CuTi6Te2 [P-62m]
functional: SCAN
heat of formation: -0.44 eV per atom

Pt3Ag2La [Cmmm]
functional: BEEF-vdW
heat of formation: -0.54 eV per atom